{"compound": "AlH(CH3)I on the mixed aluminum/scandium-terminated Al3Sc (111) surface", "method": "rev-vdW-DF2", "remark": "this method missed its lab check on binding energies; some starts fell apart, so it may be short-lived", "harmonic Gibbs free energy of adsorption at 10 Pa and 200 °C [eV]": -0.59, "harmonic Gibbs free energy of adsorption at 10 Pa and 300 °C [eV]": -0.32, "harmonic Gibbs free energy of adsorption at 10 Pa and 400 °C [eV]": -0.06}
{"compound": "H loss from cyclic CH(SiH3)CHCHCHCH* to cyclic CH(SiH2)CHCHCHCH* and adsorbed H on Si-terminated CoSi2(111)", "method": "optB88-vdW//rev-vdW-DF2", "remark": "not checked against measurements", "Δ_rE for separately adsorbed species [eV]": -0.52}
{"compound": "layered hexagonal (held flat) ZnO with Mg on 50% of the cation sites", "system": "clamped to the wurtzite phase's (0001) plane at 0% biaxial strain, one quasi-random Zn24Mg24O48 cell", "method": "r2SCAN+rVV10", "remark": "not checked against measurements", "ΔE relative to the wurtzite film [meV per formula unit]": 170.8}
{"compound": "amorphous ternary oxide containing gallium and zinc in a mole ratio of 1 to 1", "system": "Zn atom (neighbours O at 1.93, 1.94 and 1.97 Å; nearest metal Ga at 3.09 Å; 1.9 Å from the defect) at an O vacancy (charge +1; the missing O was bonded to 2 Ga and 1 Zn; nearest metals Ga at 1.9 Å, Zn at 1.9 Å, Ga at 2.5 Å, Zn at 3.0 Å and Ga at 3.4 Å)", "method": "r2SCAN meta-GGA", "remark": "not checked against measurements; a learned potential made the glass; the isotropic part lacks core polarization; this form is never the stable one in HSE06", "zinc-67 isotropic hyperfine constant [MHz]": 104, "zinc-67 principal hyperfine parameter A of smallest magnitude [MHz]": 95.0, "intermediate-magnitude ⁶⁷Zn A-tensor principal component [MHz]": 98.0, "largest-magnitude principal value of the ⁶⁷Zn hyperfine tensor [MHz]": 118}
{"compound": "methylated amorphous SiO2 (a model of SiOCH), with 2.8 Si-CH3 and 1.4 OH per nm²", "system": "reaction O-H* + Ru(tmm)(CO)3 → O-Ru(CO)3(tmm·H)* (Ru(tmm)(CO)3 = tricarbonyl(trimethylenemethane)ruthenium) at a full inhibitor layer of benzoic acid (bound by PhCOOH + OH* → C7H5O2* + H2O; 0.7 per nm²), 1.45 nm² cell", "method": "optB88-vdW//r2SCAN+rVV10", "remark": "not checked against measurements; one patch of a glass that a learned potential made; the slab may have a lower form", "apparent activation energy relative to the separated reactants [eV]": 1.01, "E_a from the adsorbed state [eV]": 1.81, "ΔE‡ shift of the TS level by the inhibitor (inhibited − uninhibited, best site on each) [eV]": 0.78, "reaction energy to the adsorbed products, relative to the separated reactants [eV]": 0.11}
{"compound": "bare Cu(100) following oxygen adsorption, 1.0 × 10¹⁴ cm⁻² O added", "system": "removal of one surface atom as Cu(g), 1.01 nm² slab cell", "method": "r2SCAN+rVV10", "remark": "not checked against measurements; an upper bound", "removal energy at the easiest site found, with any ligands taken from the surface [eV]": 4.79}
{"compound": "amorphous SiCN:H with a hydrogen content of 39 at.% (simulation cell Si36N22C28H54)", "system": "reaction Si-C + HCl → Si-Cl + H-C of one molecule with one Si-C bond, attack on Si bonded to 2 N and 2 C, cleaving one 1.92 Å bond to C that carries 1 H and 3 Si, at 93°, 102° and 146° to that bond, site chosen for low TS energy", "method": "PBE0-D3(BJ) on r2SCAN+rVV10 geometries", "remark": "the same calculation in r2SCAN+rVV10 missed its lab check on reaction energies; the glass is a bond-switching model", "ΔE_rxn (vs. free molecule + empty glass, negative = favourable) [eV]": -1.17}
{"compound": "vacancy of Hf beside a vacancy of S in free-standing monolayer 1T-HfS2", "method": "rev-vdW-DF2", "remark": "one charge is never the lowest in HSE06 (negative U); such values missed their lab check", "(0/−) thermodynamic transition level above the valence band edge [eV]": 1.22, "(0/−) thermodynamic transition level below the conduction band edge [eV]": 0.00, "vacuum-aligned ε(0/-1) [eV]": -5.30, "(−/2−) thermodynamic transition level above the valence band edge [eV]": 0.82, "(−/2−) thermodynamic transition level below the conduction band edge [eV]": 0.41, "vacuum-aligned ε(-1/-2) [eV]": -5.70}
{"compound": "elemental ruthenium (Ru)", "space_group": "P6_3/mmc", "system": "suspended (0001)-oriented film, 1.07 nm in thickness,, slab of 5 atomic layers, ordered F adlayer (7.9 atoms/nm²) on the top surface, 300 K, transport along [11-20], projected onto atomic spheres", "method": "r2SCAN meta-GGA", "G_ads/G_total (ballistic, adsorbed F) [%]": 1.1, "G_layer/G_total (ballistic, layer 1 from the top) [%]": 24.6, "G_layer/G_total (ballistic, layer 2 from the top) [%]": 14.0, "G_layer/G_total (ballistic, layer 3 from the top) [%]": 16.9, "G_layer/G_total (ballistic, layer 4 from the top) [%]": 18.5, "G_layer/G_total (ballistic, layer 5 from the top) [%]": 24.9}
{"compound": "the gas-phase dissociative electron attachment e⁻ + BiOCl → BiO + Cl⁻", "method": "PBE0-D3(BJ)//ωB97X-D3(BJ)", "remark": "not checked against measurements", "thermodynamic energy threshold E_thr at 0 K [eV]": -0.60}
{"compound": "amorphous InGaZnO_x (In/Ga/Zn molar ratio 1/3/2)", "system": "In atom (neighbours O at 2.05, 2.05, 2.11, 2.24 and 2.35 Å; nearest metal Zn at 3.17 Å), pristine, quenched model 4", "method": "r2SCAN ΔSCF", "remark": "not checked against measurements; a learned potential made the glass", "In 3d core-level binding energy shift relative to the In average in the defect-free film [eV]": 0.08}
{"compound": "indium gallium zinc oxide (InGaZnO4)", "space_group": "P2/m", "system": "fluorine in an interstitial position (F_i), Ga and Zn ordered in rows, charge 0, spin 1/2, about Cs symmetry, nucleus: Ga with 4 O at 1.81 to 1.86 Å, 1.81 Å from the atom with the most spin", "method": "DD-PBE0 on HSE06 geometries", "remark": "the isotropic part lacks core polarization", "gallium-69 contact hyperfine constant [MHz]": -78.6, "anisotropic part (A∥ − a_iso)/2 of the ⁶⁹Ga hyperfine interaction [MHz]": 1.51}
{"compound": "gas-phase reaction LaMe3 + NH3 → LaMe2(NH2) + CH4", "method": "PBE0-D3(BJ)", "remark": "not checked against measurements; the reactants first form a complex; the barrier from the reactants' complex may be much higher", "Δ‡H (one step, 298 K, from separated reactants) [kJ/mol]": -49.7, "single-step activation entropy from isolated reactants at T = 298 K, p = 1 bar [J/(mol K)]": -147}
{"compound": "H-passivated Si(110)", "system": "reaction BCl3(g) + H* → BCl2* + HCl(g) (exchange with a surface group; the two bonds swap partners) at a surface Si atom, in-plane supercell area 1.25 nm²", "method": "r2SCAN+rVV10", "ZPE correction to the activation barrier, relative to the adsorbed state [eV]": -0.08, "zero-point vibrational energy (ZPVE) correction to the TS energy, relative to the separated reactants [eV]": -0.06, "ZPE contribution to the adsorption energy of the precursor state before reaction [eV]": 0.01, "ZPE correction to the reaction energy, separated reactants → separated products [eV]": -0.04}
{"compound": "In2O3 (Ia-3) doped with aluminum to 9.5×10²⁰ cm⁻³ (3.12% of the indium sites)", "system": "periodic neutral impurity centers of point group -3, first coordination shell of 6 O, pristine r2SCAN lattice vectors, non-SOC calculation", "method": "HSE06 on r2SCAN geometries", "remark": "not checked against measurements; another form is close in energy, and other methods may prefer it", "number of mobile carriers per dopant in the bands of the host": 0.00, "calculated lowest unoccupied minus highest occupied band energy in the doped supercell over the k-point set [eV]": 2.564}
{"compound": "O vacancy with one extra N atom near the interface between (001)-oriented bixbyite In2O3 and an amorphous Al2O3 overlayer", "system": "1.9 Å from interface 1 on the amorphous Al2O3 side", "method": "HSE06 hybrid DFT", "remark": "one site in one model", "total spin magnetic moment (q = +1) [Bohr magnetons]": 0.00, "length of the shortest bond formed by the N atom, with O, charge state +1 [Å]": 1.518, "q_IAO(N), charge state +1 [e]": -0.65}
{"compound": "gaseous PtBr4", "system": "name: platinum tetrabromide", "method": "PBE0-D3(BJ)//ωB97X-D3(BJ)", "remark": "not checked against measurements", "anion VDE [eV]": 4.67}
{"compound": "a free-standing (11-20) film of 10 cation layers cut from wurtzite (P63mc) GaN", "system": "with 4 H2O taken up on each face per 29 Å² cell", "method": "r2SCAN+rVV10", "remark": "not checked against measurements; some molecules are loosely bound and turn easily; sensitive to the arrangement of H", "absolute vacuum-level difference between the two surfaces [eV]": 0.01, "change in ionization potential relative to the bare film (from the bulk VBM, averaged over both surfaces) [eV]": -0.62}
{"compound": "gas-phase reaction Sn(allyl)2 → Sn(allyl) + allyl", "method": "a collision-limit estimate on CCSD(T)//PBE0-D3(BJ)", "remark": "not checked against measurements; the program warned about an electronic state", "log10 k_∞ (s⁻¹), upper bound, 200 °C": -1.4, "log10 k_∞ (s⁻¹), upper bound, 300 °C": 2.2, "log10 k_∞ (s⁻¹), upper bound, 400 °C": 4.7}
{"compound": "splitting of chemisorbed HCN into adsorbed CN and a hydrogen adatom on Si-terminated NbSi2(10-12)", "method": "RPBE//rev-vdW-DF2", "remark": "not checked against measurements", "Δ_rE for separately adsorbed species [eV]": 0.33}
{"compound": "the gas-phase ion-pair formation e⁻ + InH2(NMe3) → InH(NMe3)⁺ + H⁻ + e⁻", "method": "r2SCAN-D4//ωB97X-D3(BJ)", "remark": "not checked against measurements", "thermodynamic energy threshold E_thr at 0 K [eV]": 7.66}
{"compound": "gas-phase dissociative electron attachment e⁻ + SiH2Me → SiH2 + CH3⁻", "method": "ωB97M-V//ωB97X-D3(BJ)", "remark": "not checked against measurements", "thermodynamic energy threshold E_thr at 0 K [eV]": 2.61}
{"compound": "SiO2/Si3N4 (model 2)", "system": "Si atom (bonded to 3 N at 1.71 to 1.78 Å; 0.0 Å from the defect's centre; 2.3 Å into the amorphous Si3N4 from the interface) at a Si dangling bond (backed by three N) (charge 0; spin moment 1 μB; 2.3 Å into the amorphous Si3N4 from the interface) in a stack", "method": "HSE06 hybrid DFT", "remark": "one small model of the interface", "ground-state IAO charge of Si [e]": 1.12}
{"compound": "AlN (wurtzite), Sb content 4.17% of cation sites", "system": "fully relaxed Al46Sb2N48 supercell, one special quasi-random structure", "method": "DFT (PBEsol)", "open-circuit LA velocity along c, v_L^D [km s⁻¹]": 10.02}